When a surface Al atom (bonded to 3 O, and to C of the adsorbate; 0.5 Å above the adsorbate-free surface's top heavy atom) beside reacted ZrCp(NMe2)3 (split into C6H18N3Zr (on Al and O) and C5H5 (on Al)) on bare α-Al2O3(0001) (coverage 0.73 per nm²) is calculated with r²SCAN ΔSCF on r²SCAN+rVV10 geometries (remark: its lab check passed, but had no case like this; other products may be lower), the Al 2p3/2 CLS relative to the substrate component is -1.25 eV, the initial-state contribution to the Al 2p3/2 core-level shift relative to the substrate peak is -1.23 eV and the Al 2p3/2 final-state shift vs. the substrate line is -0.02 eV. When a surface Al atom (bonded to 6 Ni and 3 Al, and to F of the adsorbate; 0.2 Å above the adsorbate-free surface's top heavy atom) beside reacted ClF3 (split into Cl (on Al and Ni) and 3 × F (on Al)) on clean NiAl(110) surface (θ = 1.08 nm⁻²) is calculated with RPBE ΔSCF on r²SCAN+rVV10 geometries (remark: its lab check passed, but had no case like this; other products may be lower), the Al 2p3/2 CLS relative to the substrate component is 0.20 eV. We ran RPBE ΔSCF on r²SCAN+rVV10 geometries on a surface Al atom (bonded to 6 Ru and 3 Al, and to O of the adsorbate; level with the adsorbate-free surface's top heavy atom; one of 2 alike) beside intact adsorbed acetone on clean RuAl(110) surface (θ = 1.00 nm⁻²) (remark: its lab check passed, but had no case like this) and found that its Al 2p3/2 CLS relative to the substrate component is 0.62 eV.